DFT results

Task: estimate the r2SCAN molecular dynamics result for the recoil ejection of SiCl from the surface of bare buckled-dimer Si(100)-p(2×2) + Cl (1.7 nm⁻²) (single trajectory, recoil energy 9.227 eV, whole SiCl group kicked along the outward surface normal, 3 Si–Si bonds to the surface, group's Si atom 1.93 Å below the topmost atom, 1.18 nm² cell, 0 K).
Answer: atomic-sphere magnetic moment of the SiCl group at t = 9.84 fs 0.00 μ_B, atomic-sphere magnetic moment of the SiCl group at t = 20.49 fs 0.00 μ_B, atomic-sphere magnetic moment of the SiCl group at t = 34.32 fs 0.00 μ_B, atomic-sphere magnetic moment of the SiCl group at t = 50.8 fs 0.00 μ_B, atomic-sphere magnetic moment of the SiCl group at t = 68.78 fs 0.01 μ_B and atomic-sphere magnetic moment of the SiCl group at t = 90.39 fs 0.07 μ_B